{"formula": "4H-SiC", "sg": "P6_3mc, No. 186", "case": "complex formed by Ga incorporated on the Si sublattice and a C interstitial, 4H, charge +1, sites Si[4 C, 1.89–1.90 Å] and C[4 Si, 1.89 Å]", "xc": "r²SCAN", "remark": "such values missed their lab check", "defect-induced change in the 1s binding energy of one carbon atom 1.0 Å from the center of the defect (initial-state model, relative to the perfect crystal) [eV]": 2.44, "defect-induced change in the 1s binding energy of one carbon atom 1.7 Å from the center of the defect (initial-state model, relative to the perfect crystal) [eV]": 1.93, "C 1s core-electron binding energy shift ΔCEBE referenced to defect-free bulk (initial-state model, mean of 2 atoms at a distance of 2.3 Å from the defect centre) [eV]": 0.14, "defect-induced change in the 1s binding energy of one carbon atom 2.6 Å from the center of the defect (initial-state model, relative to the perfect crystal) [eV]": 0.25, "C 1s core-electron binding energy shift ΔCEBE referenced to defect-free bulk (initial-state model, mean of 2 atoms at a distance of 3.1 Å from the defect centre) [eV]": 0.45, "C 1s core-electron binding energy shift ΔCEBE referenced to defect-free bulk (initial-state model, mean of 2 atoms at a distance of 3.3 Å from the defect centre) [eV]": 0.64}